r2SCAN+D3(BJ)-ATM predicts that a neutral Cu interstitial in rock-salt CaTe (Fm-3m) (32-atom cell) (remark: doubtful: the moment doesn't fit the electron count, so bands are partly filled on this k-mesh) has a net spin magnetization integrated over the cell of 0.511 Bohr magnetons and a largest local magnetic moment (spin contribution) of 0.017 Bohr magnetons. r2SCAN meta-GGA gives V(Sc)^× in ScIn2AlN4 (C2/m) (simulation box of 32 atoms) a net spin magnetization integrated over the cell of 2.922 Bohr magnetons and a largest local magnetic moment (spin contribution) of 0.234 Bohr magnetons. GGA-PBEsol gives V(Sn)^× (site 1 of 2) in HfSn3O8 (C222) (simulation box of 36 atoms) a net spin magnetization integrated over the cell of 4 Bohr magnetons and a largest local magnetic moment (spin contribution) of 0.546 Bohr magnetons. GGA-PBEsol gives V(O)^× (site 2 of 5) in AlPb2TaO6 (Pmm2) (simulation box of 40 atoms) (remark: doubtful) a net spin magnetization integrated over the cell of 0.219 Bohr magnetons and a largest local magnetic moment (spin contribution) of 0.006 Bohr magnetons. HSE06 hybrid DFT predicts that V(Si)^× in wurtzite silicon carbide (simulation box of 48 atoms) has a net spin magnetization integrated over the cell of 2 Bohr magnetons and a largest local magnetic moment (spin contribution) of 0.317 Bohr magnetons. GGA-PBEsol gives a neutral Li interstitial in cubic Y2O3 (Ia-3) (40-atom cell) a net spin magnetization integrated over the cell of 0.925 Bohr magnetons and a largest local magnetic moment (spin contribution) of 0.061 Bohr magnetons. GGA-PBE predicts that V(Cu)^× in CuTaO3 (Cmcm) (simulation box of 30 atoms) has a net spin magnetization integrated over the cell of 1 Bohr magnetons and a largest local magnetic moment (spin contribution) of 0.256 Bohr magnetons. GGA-PBEsol predicts that a neutral Fe-on-Sc antisite in LiNbO3-type ScFeO3 (R3c) (40-atom cell) has a net spin magnetization integrated over the cell of 5 Bohr magnetons and a largest local magnetic moment (spin contribution) of 4.013 Bohr magnetons. PW91 predicts that Bi(Pb) in Pb2ZrTiO6 (PZT 50/50) (Pmm2) (Bi doping level: 25%) has a net spin magnetization integrated over the cell of 0.958 Bohr magnetons and a largest local magnetic moment (spin contribution) of 0.354 Bohr magnetons. r2SCAN+rVV10 gives H(i)^× in Cs2AgYBr6 (Fm-3m) (simulation box of 30 atoms) a net spin magnetization integrated over the cell of 1 Bohr magnetons and a largest local magnetic moment (spin contribution) of 0.765 Bohr magnetons. GGA-PBEsol gives V(N)^× (site 3 of 3) in Y2Sc3N5 (C2/m) (simulation box of 30 atoms) (remark: doubtful) a net spin magnetization integrated over the cell of 0.457 Bohr magnetons and a largest local magnetic moment (spin contribution) of 0.012 Bohr magnetons. GGA-PBE gives Al(Si) (site 1 of 2) in GeSi5N8 (I-4) (substituted fraction x = 1/10) a net spin magnetization integrated over the cell of 1 Bohr magnetons and a largest local magnetic moment (spin contribution) of 0.132 Bohr magnetons.